Relaxed structures from a DFT study of a free-standing (101) film of 6 cation layers cut from tetragonal (P42/nmc) ZrO2; indexed on a 3.6 × 3.6 × 5.2 Å cell, with 2 H2O taken up on each face, doped with 2 Al for Zr and 1 O vacancy per 45 Å² cell

They can include metastable forms, forms that only their symmetry keeps from distorting, and reference structures, such as a clean host or a free molecule. Many lattices were held, and may come from another functional. Learned potentials proposed many of the starting structures, and made any amorphous part.

A film (2 Al, 8 H, 51 O and 22 Zr atoms), relaxed in r2SCAN+rVV10:
83
Lattice="7.1895 0 0 3.5947 6.3247 0 0 0 33.5" pbc="T T F"
H 1.803 2.368 7.005
H 5.398 2.356 7.008
O 1.8 1.485 7.38
O 5.395 1.478 7.393
H 3.606 0.135 7.628
H 7.181 0.134 7.629
O 3.603 6.254 8.574
O 7.188 6.253 8.573
O 5.395 3.668 8.994
O 8.99 3.671 8.986
Zr 1.8 1.377 9.383
Zr 5.395 1.38 9.398
Zr 3.597 4.423 9.679
Zr 7.193 4.424 9.677
O 3.594 2.169 10.098
O 7.195 2.171 10.098
O 5.395 5.856 10.464
O 8.989 5.853 10.463
O 3.596 4.345 11.677
O 7.194 4.346 11.677
O 1.798 1.653 12.028
O 5.396 1.655 12.014
Zr 5.395 5.703 12.527
Zr 8.987 5.698 12.527
Zr 3.598 2.462 12.613
Zr 7.191 2.465 12.608
O 3.599 0.191 13.144
O 7.188 0.187 13.155
O 5.394 3.828 13.465
O 8.992 3.829 13.471
O 7.19 2.344 14.649
O 3.607 2.341 14.654
O 5.396 5.966 14.959
O 8.984 5.963 14.967
Zr 5.388 3.656 15.518
Zr 8.984 3.668 15.529
Zr 3.595 0.469 15.578
Zr 7.191 0.469 15.553
O 3.596 4.505 16.122
O 7.181 4.495 16.132
O 1.806 1.791 16.433
O 5.401 1.788 16.445
O 3.607 0.313 17.63
O 7.221 0.309 17.614
O 5.366 3.929 17.932
O 8.997 3.96 17.914
Zr 1.761 1.603 18.486
Zr 5.379 1.654 18.51
Zr 7.176 4.747 18.532
Zr 3.589 4.783 18.52
O 7.186 2.494 19.002
O 3.551 2.465 19.112
O 5.412 6.064 19.425
O 9.04 6.106 19.422
O 3.627 4.593 20.634
O 7.277 4.585 20.579
O 5.379 2.065 20.849
O 1.73 1.872 20.869
Zr 3.499 2.704 21.401
Zr 8.964 5.795 21.438
Zr 5.364 5.998 21.503
Zr 7.125 2.737 21.65
O 7.108 0.403 22.015
O 3.68 0.494 22.038
O 8.951 3.949 22.425
O 5.674 4.251 22.518
O 3.647 2.726 23.524
O 1.777 0.616 23.627
O 6.735 2.283 23.627
O 9.018 6.054 23.863
Al 7.213 0.522 24.117
Al 2.414 4.197 24.09
Zr 3.66 0.708 24.226
Zr 5.424 3.672 24.465
O 3.915 5.022 24.575
O 6.713 5.175 25.275
O 8.734 3.596 25.467
H 7.537 4.651 25.545
O 4.748 1.964 25.632
H 8.34 2.716 25.59
O 7.199 1.118 25.843
H 5.595 1.54 25.969
H 0.277 0.466 26.495

A film (2 Al, 8 H, 51 O and 22 Zr atoms), relaxed in r2SCAN+rVV10:
83
Lattice="7.1895 0 0 3.5947 6.3247 0 0 0 34" pbc="T T F"
H 1.794 2.276 7.014
H 5.389 2.278 7.014
O 1.792 1.396 7.396
O 5.387 1.396 7.394
H 3.582 0.047 7.638
H 7.178 0.047 7.639
O 3.588 6.168 8.584
O 7.183 6.168 8.584
O 5.382 3.584 9
O 8.977 3.584 9.001
Zr 1.788 1.295 9.399
Zr 5.383 1.295 9.398
Zr 3.584 4.338 9.69
Zr 7.178 4.338 9.689
O 3.586 2.085 10.107
O 7.18 2.085 10.107
O 5.384 5.77 10.474
O 8.979 5.771 10.474
O 3.587 4.259 11.688
O 7.181 4.259 11.687
O 1.79 1.57 12.032
O 5.385 1.57 12.033
Zr 5.385 5.618 12.536
Zr 8.979 5.618 12.535
Zr 3.587 2.377 12.626
Zr 7.182 2.378 12.625
O 3.587 0.105 13.158
O 7.182 0.105 13.159
O 5.385 3.746 13.481
O 8.979 3.746 13.48
O 3.588 2.256 14.665
O 7.183 2.258 14.667
O 5.386 5.882 14.981
O 8.98 5.882 14.981
Zr 5.387 3.582 15.534
Zr 8.98 3.583 15.533
Zr 3.589 0.385 15.592
Zr 7.183 0.385 15.585
O 3.589 4.413 16.146
O 7.183 4.416 16.145
O 1.794 1.713 16.458
O 5.383 1.713 16.458
O 3.59 0.235 17.642
O 7.183 0.231 17.631
O 5.384 3.853 17.953
O 8.983 3.853 17.952
Zr 1.795 1.572 18.513
Zr 5.384 1.57 18.514
Zr 3.588 4.688 18.546
Zr 7.183 4.679 18.56
O 3.589 2.396 19.129
O 7.184 2.387 19.099
O 5.382 6.013 19.412
O 8.987 6.013 19.416
O 3.592 4.543 20.626
O 7.184 4.508 20.615
O 1.789 1.831 20.969
O 5.389 1.832 20.968
Zr 5.354 5.861 21.44
Zr 9.013 5.861 21.449
Zr 3.59 2.661 21.622
Zr 7.184 2.668 21.628
O 3.585 0.319 22.023
O 7.185 0.372 22.093
O 5.369 4.003 22.411
O 9.005 4.003 22.413
O 3.609 2.329 23.684
O 7.187 2.472 23.686
O 1.792 0.085 23.828
O 5.38 0.103 23.817
Al 3.59 0.484 23.876
Al 7.179 0.536 24.07
Zr 5.388 4.122 24.435
Zr 8.944 4.103 24.443
O 3.574 4.945 24.714
O 7.177 5.071 24.84
O 7.193 1.049 25.902
H 6.421 1.671 26.055
H 7.983 1.655 26.054
O 1.885 2.855 26.058
O 5.315 2.893 26.104
H 2.777 2.648 26.363
H 5.397 3.268 26.986

A film (2 Al, 8 H, 51 O and 22 Zr atoms), relaxed in r2SCAN+rVV10:
83
Lattice="7.1895 0 0 3.5947 6.3247 0 0 0 33.6" pbc="T T F"
H 1.802 2.368 7.007
H 5.397 2.427 6.991
O 1.803 1.499 7.415
O 5.396 1.536 7.351
H 3.554 0.168 7.629
H 7.241 0.169 7.628
O 3.575 6.289 8.57
O 7.219 6.289 8.572
O 5.398 3.713 8.973
O 8.994 3.699 9.008
Zr 5.399 1.412 9.35
Zr 1.804 1.424 9.425
Zr 3.604 4.461 9.677
Zr 7.194 4.459 9.68
O 3.616 2.206 10.1
O 7.181 2.206 10.093
O 5.397 5.886 10.461
O 8.991 5.9 10.464
O 3.603 4.382 11.675
O 7.191 4.38 11.678
O 1.802 1.699 11.993
O 5.398 1.684 12.055
Zr 5.398 5.729 12.525
Zr 8.994 5.749 12.523
Zr 3.598 2.5 12.609
Zr 7.196 2.498 12.623
O 7.206 0.223 13.149
O 3.591 0.225 13.151
O 5.395 3.87 13.478
O 8.992 3.867 13.462
O 3.578 2.372 14.652
O 7.206 2.373 14.657
O 5.405 6.01 14.984
O 8.988 6.016 14.95
Zr 5.4 3.722 15.538
Zr 9.004 3.695 15.51
Zr 3.608 0.51 15.564
Zr 7.191 0.495 15.584
O 3.595 4.543 16.093
O 7.215 4.543 16.125
O 5.39 1.847 16.437
O 1.789 1.829 16.471
O 7.09 0.315 17.629
O 3.655 0.351 17.65
O 5.407 4.058 17.907
O 9.01 4.002 17.96
Zr 5.408 1.598 18.476
Zr 1.821 1.755 18.528
Zr 7.218 4.816 18.503
Zr 3.629 4.808 18.644
O 3.654 2.531 19.006
O 7.151 2.491 19.089
O 5.299 6.25 19.448
O 9.041 6.097 19.602
O 7.038 4.662 20.519
O 1.881 2.482 20.715
O 3.952 4.425 20.693
O 5.283 2.029 20.91
Al 3.59 2.708 21.161
Al 5.301 0.205 21.332
Zr 7.196 2.755 21.351
Zr 5.403 5.719 21.412
O 7.117 0.558 21.804
O 3.483 0.725 21.843
O 6.044 4.067 22.609
O 8.909 5.575 22.918
O 3.411 3.099 23.043
O 7.972 2.406 23.344
O 5.296 6.105 23.713
Zr 3.337 1.103 23.887
Zr 6.903 0.519 23.97
O 5.274 1.798 24.197
Zr 5.012 3.89 24.248
Zr 8.719 4.062 24.295
O 3.332 4.947 24.947
O 7.793 5.923 25.2
O 2.515 2.361 25.397
O 6.766 3.692 25.484
H 1.768 1.864 25.838
H 6.858 2.764 25.828
O 7.46 1.19 25.916
H 7.256 5.584 25.927
H 7.223 0.568 26.609

A film (2 Al, 8 H, 51 O and 22 Zr atoms), relaxed in r2SCAN+rVV10:
83
Lattice="7.1895 0 0 3.5947 6.3247 0 0 0 33.6" pbc="T T F"
H 1.803 2.407 7.007
H 5.4 2.43 7
O 1.799 1.53 7.396
O 5.396 1.545 7.373
H 3.584 0.191 7.625
H 7.213 0.192 7.627
O 3.591 6.31 8.571
O 7.203 6.31 8.57
O 5.398 3.727 8.981
O 8.993 3.723 8.993
Zr 1.803 1.436 9.402
Zr 5.398 1.434 9.375
Zr 3.602 4.48 9.674
Zr 7.195 4.481 9.675
O 3.605 2.226 10.095
O 7.19 2.226 10.097
O 5.398 5.909 10.461
O 8.99 5.912 10.459
O 3.602 4.401 11.672
O 7.193 4.401 11.673
O 1.803 1.709 12.009
O 5.396 1.705 12.022
Zr 5.396 5.75 12.529
Zr 8.99 5.757 12.519
Zr 3.6 2.518 12.604
Zr 7.194 2.517 12.607
O 7.193 0.245 13.141
O 3.598 0.24 13.155
O 5.399 3.882 13.467
O 8.994 3.881 13.457
O 3.611 2.392 14.641
O 7.199 2.397 14.651
O 5.389 6.022 14.953
O 8.992 6.011 14.96
Zr 5.385 3.702 15.528
Zr 8.979 3.722 15.509
Zr 3.595 0.519 15.561
Zr 7.192 0.52 15.558
O 3.59 4.536 16.14
O 7.178 4.568 16.1
O 5.399 1.824 16.436
O 1.832 1.854 16.422
O 7.292 0.349 17.596
O 3.603 0.342 17.656
O 5.407 4.001 17.91
O 8.94 4.036 17.882
Zr 1.743 1.644 18.469
Zr 5.32 1.699 18.512
Zr 3.564 4.783 18.523
Zr 7.192 4.81 18.522
O 3.517 2.574 18.866
O 7.154 2.531 19.069
O 5.384 6.03 19.451
O 9.181 6.225 19.451
O 7.636 4.655 20.604
O 1.806 2.043 20.741
O 5.181 2.332 20.696
O 3.368 4.444 20.688
Al 9.206 5.603 21.142
Al 3.474 2.67 21.192
Zr 7.049 2.759 21.29
Zr 5.381 6.126 21.431
O 7.022 0.518 21.779
O 3.502 0.764 21.945
O 5.81 4.272 22.333
O 8.933 5.467 22.954
O 3.32 3.086 23.066
O 7.776 2.528 23.267
O 5.261 6.242 23.761
Zr 3.415 1.096 23.927
Zr 6.81 0.505 23.974
O 5.296 1.901 24.144
Zr 5.026 3.988 24.108
Zr 8.735 3.982 24.329
O 3.388 4.918 24.943
O 7.977 5.957 25.213
O 2.421 2.275 25.397
O 6.729 3.801 25.43
H 1.627 1.784 25.781
H 6.743 2.876 25.776
O 7.331 1.223 25.907
H 7.539 5.747 26.046
H 7.185 0.573 26.6

A film (2 Al, 8 H, 51 O and 22 Zr atoms), relaxed in r2SCAN+rVV10:
83
Lattice="7.1895 0 0 3.5947 6.3247 0 0 0 34.1" pbc="T T F"
H 5.315 2.448 7.032
H 1.718 2.506 7.019
O 1.715 1.616 7.379
O 5.312 1.576 7.432
H 3.561 0.252 7.646
H 7.061 0.253 7.649
O 3.496 0.043 8.588
O 7.127 0.044 8.591
O 5.313 3.777 9.02
O 8.906 3.79 8.993
Zr 1.718 1.491 9.378
Zr 5.312 1.494 9.442
Zr 3.513 4.537 9.693
Zr 7.111 4.54 9.693
O 3.504 2.285 10.115
O 7.12 2.285 10.12
O 5.312 5.972 10.472
O 8.904 5.964 10.487
O 3.515 4.46 11.691
O 7.105 4.462 11.695
O 5.313 1.768 12.02
O 1.717 1.757 12.052
Zr 5.316 5.812 12.527
Zr 3.515 2.577 12.632
Zr 7.11 2.577 12.616
Zr 8.908 5.803 12.564
O 3.514 0.304 13.166
O 7.115 0.297 13.177
O 5.301 3.941 13.476
O 8.912 3.93 13.483
O 3.524 2.455 14.677
O 7.086 2.456 14.653
O 5.318 6.039 14.968
O 8.907 6.085 14.964
Zr 5.322 3.793 15.533
Zr 3.499 0.565 15.578
Zr 7.132 0.579 15.551
Zr 8.919 3.739 15.551
O 3.507 4.63 16.147
O 7.138 4.601 16.14
O 1.684 1.891 16.427
O 5.317 1.857 16.416
O 3.332 0.397 17.627
O 7.217 0.438 17.656
O 5.312 4.063 17.894
O 8.949 3.942 17.952
Zr 5.402 1.726 18.405
Zr 3.517 4.869 18.524
Zr 1.73 1.65 18.583
Zr 7.166 4.855 18.566
O 3.645 2.485 19.116
O 7.063 2.626 19.082
O 8.86 6.207 19.211
O 5.258 6.076 19.622
O 3.058 4.57 20.545
O 7.467 4.624 20.593
O 1.658 2.203 20.728
O 5.594 1.785 21.017
Al 7.199 2.883 21.068
Zr 3.631 2.698 21.224
Zr 8.986 6.013 21.331
Al 5.374 5.922 21.415
O 5.232 4.148 21.819
O 3.316 0.542 21.903
O 0.238 0.142 22.243
O 7.408 3.074 22.883
O 3.529 2.81 23.331
O 8.679 5.464 23.301
Zr 5.634 3.543 23.754
Zr 3.546 0.707 24.112
O 5.666 5.546 24.064
Zr 7.276 0.245 24.284
O 5.555 1.52 24.34
Zr 8.964 3.663 24.318
O 1.716 1.611 24.711
O 3.253 4.787 25.129
O 7.157 3.694 25.466
H 7.133 4.604 25.873
O 7.513 6.264 25.98
H 4.746 0.17 26.418
H 6.986 2.022 26.378
O 6.964 1.055 26.559
H 0.565 0.876 27.081

A film (2 Al, 8 H, 51 O and 22 Zr atoms), relaxed in r2SCAN+rVV10:
83
Lattice="7.1895 0 0 3.5947 6.3247 0 0 0 33.5" pbc="T T F"
H 5.299 2.372 7.042
H 1.703 2.457 7.017
O 1.699 1.564 7.369
O 5.296 1.507 7.456
H 3.571 0.191 7.656
H 7.02 0.191 7.66
O 7.062 6.305 8.595
O 10.719 6.306 8.599
O 5.298 3.713 9.04
O 8.889 3.733 8.993
Zr 1.702 1.429 9.364
Zr 5.296 1.439 9.47
Zr 3.496 4.476 9.704
Zr 7.097 4.48 9.702
O 3.479 2.224 10.119
O 7.114 2.224 10.13
O 5.296 5.918 10.482
O 8.889 5.9 10.495
O 3.499 4.398 11.701
O 7.089 4.403 11.703
O 5.296 1.718 12.013
O 1.702 1.695 12.08
Zr 5.301 5.764 12.534
Zr 3.499 2.516 12.65
Zr 7.095 2.518 12.622
Zr 8.891 5.741 12.57
O 3.507 0.245 13.172
O 7.09 0.239 13.185
O 5.285 3.883 13.483
O 8.893 3.878 13.498
O 3.5 2.395 14.69
O 7.067 2.395 14.661
O 5.301 6.001 14.969
O 8.896 6.027 14.997
Zr 5.315 3.735 15.525
Zr 3.483 0.505 15.609
Zr 7.117 0.528 15.564
Zr 8.906 3.699 15.57
O 7.11 4.542 16.137
O 3.515 4.574 16.158
O 5.289 1.816 16.438
O 1.664 1.852 16.458
O 3.285 0.317 17.638
O 7.182 0.381 17.676
O 5.299 4.009 17.947
O 8.948 3.962 17.946
Zr 5.41 1.738 18.428
Zr 3.515 4.83 18.51
Zr 1.727 1.599 18.595
Zr 7.154 4.792 18.636
O 7.11 2.596 18.995
O 3.606 2.446 19.129
O 8.79 6.211 19.255
O 5.267 6.042 19.668
O 3.065 4.58 20.549
O 7.449 4.539 20.676
O 1.638 2.146 20.785
O 5.59 1.893 20.995
Zr 3.599 2.736 21.245
Al 7.237 2.839 21.29
Zr 8.988 6.056 21.297
Al 5.32 6.006 21.468
O 3.349 0.51 21.943
O 5.137 4.261 22.064
O 0.158 0.267 22.213
O 7.446 3.074 23.094
O 3.214 2.761 23.261
O 8.787 5.488 23.287
Zr 5.245 3.755 23.995
Zr 3.546 0.788 24.085
O 5.412 1.697 24.209
O 5.536 5.888 24.188
Zr 6.924 0.15 24.289
Zr 8.761 3.749 24.47
O 3.51 4.557 24.929
O 2.389 1.982 25.461
O 6.832 3.692 25.552
O 8.323 5.845 25.599
H 1.65 1.489 25.93
O 7.337 0.978 26.113
H 6.841 4.486 26.104
H 6.908 1.83 26.277
H 8.58 6.129 26.483

A film (2 Al, 8 H, 51 O and 22 Zr atoms), relaxed in r2SCAN+rVV10:
83
Lattice="7.1895 0 0 3.5947 6.3247 0 0 0 33.5" pbc="T T F"
H 5.325 2.388 6.999
H 1.732 2.464 6.98
O 1.733 1.571 7.334
O 5.328 1.521 7.411
H 3.595 0.2 7.617
H 7.065 0.199 7.619
O 7.097 6.316 8.557
O 10.748 6.317 8.559
O 5.33 3.726 8.998
O 8.923 3.743 8.957
Zr 1.735 1.44 9.33
Zr 5.33 1.452 9.423
Zr 3.529 4.488 9.667
Zr 7.129 4.49 9.663
O 3.515 2.234 10.083
O 7.145 2.236 10.086
O 5.327 5.93 10.447
O 8.924 5.913 10.453
O 3.531 4.409 11.664
O 7.122 4.413 11.663
O 1.733 1.71 12.045
O 5.334 1.729 11.977
Zr 5.337 5.776 12.502
Zr 8.926 5.759 12.522
Zr 3.534 2.526 12.609
Zr 7.126 2.533 12.595
O 3.544 0.26 13.124
O 7.123 0.248 13.153
O 5.324 3.896 13.45
O 8.92 3.897 13.461
O 3.535 2.409 14.646
O 7.092 2.407 14.631
O 5.347 6.016 14.933
O 8.923 6.037 14.972
Zr 7.152 0.533 15.527
Zr 5.35 3.746 15.496
Zr 8.949 3.735 15.522
Zr 3.522 0.529 15.585
O 7.147 4.541 16.142
O 3.555 4.594 16.104
O 5.298 1.849 16.426
O 1.712 1.864 16.394
O 3.333 0.338 17.608
O 7.205 0.397 17.619
O 9.025 3.952 17.921
O 5.302 4.047 17.981
Zr 5.423 1.738 18.433
Zr 1.75 1.676 18.48
Zr 3.549 4.884 18.534
Zr 7.208 4.792 18.603
O 7.148 2.635 18.84
O 3.61 2.41 19.196
O 8.854 6.178 19.216
O 5.245 6.172 19.636
O 3.125 4.575 20.572
O 7.504 4.559 20.642
O 5.674 1.815 20.89
O 1.516 2.15 20.917
Al 1.659 0.393 21.325
Zr 3.729 2.771 21.294
Zr 9.007 6.023 21.292
Al 7.09 2.996 21.448
O 3.39 0.614 21.914
O 5.324 3.932 22.087
O 0.166 0.193 22.275
O 7.495 3.048 23.217
O 3.221 2.797 23.298
O 8.758 5.512 23.303
Zr 3.565 0.806 24.104
Zr 5.268 3.775 24.056
O 5.57 5.902 24.211
Zr 6.923 0.173 24.338
O 5.424 1.713 24.265
Zr 8.79 3.774 24.549
O 3.528 4.589 24.975
O 2.443 1.997 25.514
O 6.853 3.704 25.636
O 8.382 5.86 25.622
H 1.699 1.499 25.971
O 7.382 0.998 26.149
H 6.822 4.475 26.215
H 6.956 1.853 26.316
H 8.602 6.131 26.52

A film (2 Al, 8 H, 51 O and 22 Zr atoms), relaxed in r2SCAN+rVV10:
83
Lattice="7.1895 0 0 3.5947 6.3247 0 0 0 33.8" pbc="T T F"
H 1.827 2.225 7.024
H 5.441 2.396 6.997
O 5.436 1.492 7.319
O 1.823 1.377 7.472
H 3.486 0.102 7.629
H 0.141 0.105 7.661
O 7.289 6.193 8.545
O 3.564 6.209 8.588
O 5.429 3.647 8.953
O 8.996 3.609 9.029
Zr 5.413 1.322 9.308
Zr 1.82 1.346 9.495
Zr 3.619 4.365 9.675
Zr 7.208 4.403 9.671
O 3.651 2.124 10.064
O 7.177 2.137 10.128
O 5.437 5.792 10.467
O 8.989 5.819 10.458
O 3.607 4.286 11.657
O 7.22 4.319 11.71
O 1.822 1.644 11.946
O 5.422 1.587 12.06
Zr 7.213 2.415 12.516
Zr 8.981 5.645 12.513
Zr 5.442 5.596 12.556
Zr 3.634 2.416 12.69
O 3.604 0.196 13.066
O 7.229 0.133 13.153
O 9.095 3.743 13.481
O 5.308 3.76 13.48
O 7.134 2.314 14.555
O 3.655 2.265 14.821
O 5.455 5.915 14.854
O 8.981 5.925 14.854
Zr 7.213 0.426 15.296
Zr 9.061 3.577 15.535
Zr 5.446 3.489 15.603
Zr 3.615 0.301 15.673
O 7.265 4.402 15.967
O 3.625 4.612 16.129
O 1.609 1.61 16.406
O 5.641 1.59 16.582
O 3.416 0.002 17.614
O 5.54 4.012 17.713
O 8.975 3.887 17.788
Al 7.242 4.52 18.15
Zr 1.968 1.641 18.429
Al 5.59 1.74 18.438
Zr 3.667 4.634 18.386
O 3.861 2.418 18.721
O 7.23 2.419 18.797
O 9.468 6.306 18.849
O 4.931 6.185 19.187
O 7.266 4.734 19.972
O 3.33 4.425 20.344
O 5.546 1.892 20.564
O 1.874 1.995 20.636
Zr 9.085 5.999 20.857
Zr 7.272 2.952 21.068
Zr 5.476 6.031 21.168
Zr 3.782 2.64 21.28
O 3.706 0.503 21.505
O 7.224 0.29 21.838
O 5.449 4.113 21.923
O 8.682 4.29 22.098
O 3.555 2.636 23.249
O 7.046 2.581 23.204
O 5.601 6.313 23.517
O 5.36 0.056 23.837
Zr 5.501 4.023 24.021
Zr 9.022 4.147 24.037
Zr 7.316 0.719 24.088
Zr 3.641 0.844 24.589
O 3.687 4.889 24.555
O 7.211 4.733 24.851
O 1.843 2.248 25.094
O 5.064 2.449 25.313
H 1.51 2.072 25.989
H 5.7 2.06 25.953
O 7.081 0.931 26.122
O 3.476 0.548 26.539
H 6.815 0.224 26.714
H 7.02 5.95 26.803

A film (2 Al, 8 H, 51 O and 22 Zr atoms), relaxed in r2SCAN+rVV10:
83
Lattice="7.1895 0 0 3.5947 6.3247 0 0 0 34" pbc="T T F"
H 5.468 2.242 7.024
H 1.875 2.456 6.999
O 1.863 1.546 7.307
O 5.471 1.406 7.494
H 7.116 0.145 7.654
H 3.823 0.151 7.658
O 3.749 6.238 8.567
O 7.185 6.242 8.569
O 5.472 3.643 9.045
O 9.066 3.691 8.95
Zr 1.875 1.361 9.293
Zr 5.473 1.397 9.521
Zr 3.671 4.427 9.68
Zr 7.274 4.426 9.675
O 3.63 2.174 10.099
O 7.313 2.165 10.125
O 9.065 5.832 10.469
O 5.462 5.867 10.465
O 3.674 4.35 11.694
O 7.261 4.349 11.671
O 5.458 1.683 11.941
O 1.893 1.611 12.103
Zr 9.066 5.638 12.549
Zr 5.464 5.708 12.522
Zr 3.675 2.468 12.597
Zr 7.28 2.459 12.617
O 7.232 0.216 13.088
O 3.706 0.16 13.218
O 5.508 3.801 13.456
O 9.012 3.801 13.477
O 3.676 2.377 14.61
O 7.264 2.299 14.712
O 5.397 5.974 14.885
O 9.148 5.892 14.974
Zr 3.674 0.405 15.484
Zr 7.276 0.46 15.545
Zr 5.469 3.591 15.493
Zr 9.072 3.638 15.615
O 7.211 4.539 15.852
O 3.751 4.456 16.314
O 5.281 1.682 16.411
O 2.101 1.76 16.474
O 7.455 0.511 17.582
O 3.567 0.047 17.689
O 8.861 4.205 17.754
O 5.722 3.699 18.036
Al 2.07 1.044 18.142
Zr 5.096 1.672 18.449
Al 7.234 4.668 18.37
Zr 3.53 4.889 18.453
O 3.234 2.288 18.95
O 9.329 6.266 19.332
O 5.25 6.084 19.368
O 7.479 4.376 20.141
O 5.354 2.232 20.546
O 3.544 4.545 20.554
O 1.511 1.882 20.966
Zr 8.817 5.802 21.234
Zr 3.379 2.619 21.325
Zr 5.097 6.096 21.347
O 3.5 0.444 21.503
Zr 7.027 2.861 21.518
O 6.85 0.491 22.069
O 8.857 4.053 22.332
O 5.63 4.327 22.304
O 3.803 2.513 23.32
O 7.098 2.653 23.626
O 1.664 0.198 23.786
O 8.612 6.255 23.897
Zr 5.183 4.007 24.237
Zr 8.635 4.124 24.337
Zr 6.889 0.688 24.353
O 3.409 4.866 24.728
Zr 3.361 0.849 24.769
O 6.876 4.809 25.116
O 5.182 2.167 25.412
O 2.089 2.542 25.5
H 1.45 2.097 26.105
O 7.348 0.913 26.325
H 5.402 2.077 26.348
O 3.321 0.581 26.755
H 0.674 0.323 26.883
H 7.016 5.982 27.001

A film (2 Al, 8 H, 51 O and 22 Zr atoms), relaxed in r2SCAN+rVV10:
83
Lattice="7.1895 0 0 3.5947 6.3247 0 0 0 33.9" pbc="T T F"
H 5.366 2.254 6.999
H 1.783 2.468 6.979
O 1.766 1.558 7.286
O 5.371 1.418 7.467
H 3.737 0.166 7.635
H 7.029 0.158 7.627
O 3.65 6.254 8.543
O 7.091 6.252 8.542
O 8.979 3.7 8.929
O 5.383 3.653 9.011
Zr 1.789 1.373 9.273
Zr 5.389 1.407 9.494
Zr 7.181 4.437 9.646
Zr 3.586 4.438 9.653
O 3.547 2.186 10.075
O 7.225 2.179 10.1
O 8.972 5.838 10.44
O 5.365 5.877 10.434
O 7.136 4.363 11.642
O 3.594 4.361 11.669
O 5.377 1.69 11.915
O 1.812 1.612 12.059
Zr 5.392 5.707 12.494
Zr 8.997 5.654 12.516
Zr 3.587 2.474 12.568
Zr 7.209 2.469 12.587
O 7.161 0.232 13.061
O 3.638 0.173 13.187
O 5.394 3.774 13.44
O 8.895 3.824 13.422
O 3.428 2.37 14.578
O 7.235 2.319 14.696
O 5.342 5.964 14.837
O 9.091 5.88 14.935
Zr 3.632 0.403 15.44
Zr 7.225 0.456 15.498
Zr 5.441 3.637 15.472
Zr 9.018 3.608 15.576
O 7.175 4.575 15.817
O 5.114 1.767 16.291
O 3.714 4.442 16.282
O 1.923 1.66 16.536
O 6.953 0.453 17.481
O 3.691 0.074 17.69
O 8.831 4.125 17.728
O 5.828 3.65 17.972
Al 2.317 1.166 18.185
Zr 5.31 1.6 18.347
Al 7.259 4.678 18.356
Zr 3.464 4.856 18.408
O 3.408 2.39 18.887
O 5.169 6.195 19.15
O 9.306 6.179 19.401
O 7.413 4.448 20.141
O 5.444 2.165 20.529
O 3.689 4.552 20.5
O 1.579 1.911 20.812
Zr 5.169 6.084 21.187
Zr 3.46 2.638 21.254
Zr 8.863 5.855 21.295
O 3.518 0.474 21.458
Zr 7.099 2.868 21.458
O 6.994 0.471 22.021
O 5.696 4.348 22.25
O 8.948 4.039 22.259
O 3.864 2.536 23.263
O 7.184 2.652 23.556
O 1.748 0.16 23.796
O 8.704 6.26 23.751
Zr 5.27 4.049 24.174
Zr 6.983 0.689 24.297
Zr 8.737 4.101 24.275
Zr 3.466 0.856 24.695
O 3.473 4.869 24.701
O 6.999 4.808 25.05
O 5.275 2.179 25.326
O 2.155 2.51 25.441
H 1.524 2.062 26.055
O 7.401 0.913 26.284
H 5.48 2.07 26.264
O 3.526 0.587 26.677
H 0.636 0.274 26.861
H 7.16 5.982 26.921

A film (2 Al, 8 H, 51 O and 22 Zr atoms), relaxed in r2SCAN+rVV10:
83
Lattice="7.1895 0 0 3.5947 6.3247 0 0 0 33.9" pbc="T T F"
H 2.166 1.782 6.999
H 5.584 2.509 7.212
O 5.631 1.563 7.388
O 1.945 1.077 7.612
H 0.29 0.023 7.812
H 3.312 0.038 7.836
O 7.553 5.952 8.46
O 3.588 6.163 8.719
O 5.371 3.797 8.946
O 8.86 3.492 9.102
Zr 5.342 1.151 9.304
Zr 1.667 1.377 9.634
Zr 3.497 4.242 9.694
Zr 7.103 4.402 9.749
O 3.611 2.05 9.838
O 6.981 2.11 10.253
O 9.068 5.672 10.566
O 5.631 5.898 10.617
O 3.9 4.088 11.632
O 1.782 1.967 11.846
O 7.206 4.293 11.88
O 5.205 1.481 12.106
Zr 7.021 2.306 12.483
Zr 5.339 5.401 12.62
Zr 8.788 5.687 12.64
Zr 3.481 2.42 12.862
O 7.186 0.118 13.056
O 3.35 0.231 13.227
O 5.414 3.541 13.613
O 9.43 3.989 13.691
O 7.66 2.202 14.447
O 8.861 6.234 14.81
O 5.273 5.745 14.938
O 3.574 2.273 15.042
Zr 7.128 0.473 15.323
Zr 3.432 0.252 15.684
Zr 8.933 3.412 15.69
Zr 5.224 3.652 15.688
O 7.15 4.377 15.835
O 3.45 4.691 16.292
O 5.826 1.732 16.515
O 1.585 1.487 16.663
O 7.449 6.279 17.607
O 5.455 3.977 17.842
O 8.771 3.857 17.861
Al 7.157 4.577 18.294
Zr 5.268 1.609 18.479
Al 1.606 1.806 18.519
Zr 3.514 4.639 18.479
O 3.397 2.418 18.731
O 1.341 0.007 18.959
O 7.116 2.357 18.979
O 9.422 6.134 19.27
O 7.124 4.738 20.093
O 3.88 4.423 20.429
O 1.702 1.938 20.626
O 5.307 1.965 20.73
Zr 5.303 6.011 20.945
Zr 7.114 2.912 21.17
Zr 8.893 6.037 21.277
Zr 3.446 2.652 21.393
O 3.478 0.501 21.64
O 7.164 0.34 21.896
O 8.948 4.122 22.033
O 5.684 4.264 22.188
O 7.349 2.58 23.308
O 3.641 2.636 23.364
O 8.804 6.32 23.613
O 1.837 0.051 23.93
Zr 8.898 4.022 24.121
Zr 5.372 4.146 24.132
Zr 7.081 0.723 24.199
Zr 3.56 0.838 24.681
O 3.518 4.891 24.656
O 7.184 4.744 24.939
O 5.363 2.247 25.196
O 2.132 2.44 25.412
H 1.507 2.059 26.065
H 5.683 2.073 26.095
O 7.303 0.922 26.232
O 3.716 0.55 26.634
H 0.381 0.208 26.814
H 7.371 5.953 26.901
